Within LAK, SnCsF3 (space group No. 161) is found to have a ΔHf of -2.8 eV per atom.